DFT results

| compound | symmetry | case | method | remark | result | measured |
|---|---|---|---|---|---|---|
| Nb3IrPd2 | P4/mmm, #123 | - | vdW-DF2 | - | V/N 17.5 Å^3/atom | - |
| ScLiTe2 | R3m, #160 | - | r2SCAN | - | electron effective mass 0.78 mₑ | - |
| AlB3N3As | Pm, #6 | - | SevenNet-l3i5 (machine-learned potential) | - | frequency of the lowest Γ-point optical mode (negative values denote imaginary frequencies) 98.44 cm^-1 | - |
| ZrSSe | Pnma | - | DD-RSH-CAM | - | calculated min. direct gap 1.572 eV | - |
| YScAs2 | R-3m, #166 | constrained to the YScSb2 lattice | LDA | - | calculated bandgap 0.00 eV | - |
| InF | I4/mmm, #139 | - | r²SCAN+rVV10 | - | frequency of the lowest Γ-point optical mode (negative values denote imaginary frequencies) -65.56 cm^-1 | - |
| AgMgAsS4 | I-4 | - | revPBE0 | - | calculated bandgap 3.50 eV | - |
| Al6P3As2Sb | Pmm2, #25 | constrained to the Ga6P3As2Sb lattice | HSEsol | - | calculated min. direct gap 1.499 eV | - |
| Na3ClBr2 | P-3m1, #164 | - | DD-r²SCANH | - | calculated min. direct gap 7.411 eV | - |
| Pb3Sn3SeS5 | Cm, #8 | - | LDA | - | V/N 25.0 Å^3/atom | - |
| PtN2O2 | R-3m | - | LDA | doubtful: it includes the strain energy of another functional's geometry | ΔHf -0.47 eV atom⁻¹ | - |
| MgAu2Sn | P4/mmm, #123 | - | HSE06 | - | ΔHf -0.28 eV atom⁻¹ | - |
| CSe2 | R-3c, #167 | - | rVV10 | without LO-TO splitting | maximum zone-center phonon frequency (no LO-TO splitting) 1263 cm^-1 | - |
| Sr2AgMg | Amm2, #38 | - | HSE06 | - | frequency of the lowest Γ-point optical mode (negative values denote imaginary frequencies) 70.62 cm^-1 | - |
| TiCoAl | I4mm, #107 | uniaxially strained by -1.5% along [001] | EAM (force field) | doubtful: it relaxed to a cell whose proportions differ from the given one's by over 8% | V/N 15.0 Å^3/atom | - |
| Ta2MoSe4Te2 | P3m1, #156 | - | MS1 | - | density of states within about 0.2 eV of the Fermi energy 0.695 states/eV per atom | - |
| V5Mo2 | I4/mmm, #139 | constrained to the Ta5Mo2 lattice | r2SCAN | - | mean nearest-neighbour (NN) spacing 2.792 Å; average first-shell bond length around the V site 2.923 Å | - |
| BiVO4 | C2/m | on the lattice of InVO4 | SevenNet-l3i5 (machine-learned potential) | without LO-TO splitting | maximum zone-center phonon frequency (no LO-TO splitting) 925 cm^-1 | unstrained BiVO4 (C2/c): highest zone-centre phonon 820 cm⁻¹ (powder, symmetric V-O stretching, Raman-active modes only, Raman spectroscopy) |
| InAlO3 | R3m, #160 | - | PBEsol | without LO-TO splitting | maximum zone-center phonon frequency (no LO-TO splitting) 647 cm^-1 | - |
| Tl2NaInF6 | I4/m | - | LDA | - | calculated min. direct gap 3.854 eV | - |
| Ta2AsPO10 | P-4m2 | - | PBEsol | - | total (electronic + ionic) dielectric constant 15.9 | - |
| MgTiCuZn | F-43m, #216 | - | PET-MAD-S 1.6 (machine-learned potential) | without LO-TO splitting | maximum zone-center phonon frequency (no LO-TO splitting) 293 cm^-1 | - |
| AgInSe2O8 | C2/m, #12 | - | HSE06 | - | V/N 15.6 Å^3/atom | - |
| high-cristobalite AlPO4 | - | - | PBEsol | - | νH 0.362; longitudinal sound velocity vl (polycrystalline) 9.557 km/s; polycrystalline transverse sound velocity 4.438 km/s; Debye characteristic temperature from elastic data 571.2 K | AlPO4 (α-quartz type, P3121): Poisson's ratio 0.09 (298 K, Hill average from single-crystal constants, ultrasonic pulse), longitudinal speed of sound 5.29 km/s (298 K, Hill average from single-crystal constants, ultrasonic pulse), transverse speed of sound 3.55 km/s (298 K, Hill average from single-crystal constants, ultrasonic pulse), Debye temperature 492.5 K (298 K, from elastic constants, ultrasonic pulse) |